Within DFT (r2SCAN), CaCr2Al20 (Fd-3m) is found to have a formation energy of -0.11 eV/atom.

Within DFT (r2SCAN), SrCuO2I (Cmcm) is found to have a formation energy of -1.63 eV/atom.

Mg2Ir2Zn (P4/mbm) was studied in DFT (r2SCAN), where its formation energy equals -0.34 eV/atom.

Pb2(IO3)(PO4) (P2_1/c) was studied in DFT (r2SCAN), where its formation energy equals -1.47 eV/atom.

Ba2HgF8 (Immm) was studied in DFT (r2SCAN), where its formation energy equals -2.77 eV/atom.

Within DFT (r2SCAN), Mg14NiGa (Amm2) is found to have a formation energy of 0.01 eV/atom.

NbN2F5 (Imm2) was studied in r2SCAN+rVV10, where its formation energy equals -2.47 eV/atom.

Within DFT (r2SCAN), LiCeSn (P6_3mc) is found to have a formation energy of -0.71 eV/atom.

Within DFT (r2SCAN), YMgNiZn (F-43m) is found to have a formation energy of -0.24 eV/atom.

Within DFT (r2SCAN), Eu2Mg17 (P6_3/mmc) is found to have a formation energy of -0.06 eV/atom.

Sc2MgMo (Pmmm) was studied in DFT (r2SCAN), where its formation energy equals 0.09 eV/atom.

Within DFT (r2SCAN), La5In2Ge (Pbam) is found to have a formation energy of -0.61 eV/atom.

Within r2SCAN+U, CuNi2GeO6 (R3) is found to have a formation energy of -1.20 eV/atom.

TmPaN2Se (I4mm) was studied in DFT (r2SCAN), where its formation energy equals -2.06 eV/atom.

Within r2SCAN+U, AgBiNiF6 (P-31c) is found to have a formation energy of -2.11 eV/atom.

Within DFT (r2SCAN), NbFeCoIr (Pmmm) is found to have a formation energy of -0.21 eV/atom.